Compound	System	Method	Remark	Quadrupole coupling C_Q of ¹¹⁵In [MHz]
a-InZnO (In:Zn = 1:2)	In atom (bonded to 5 O at 2.12 to 2.34 Å), melt-quench model no. 7, without defects	HSE06 on r²SCAN geometries	such values missed their lab check, which had only other elements; a learned potential made the glass	253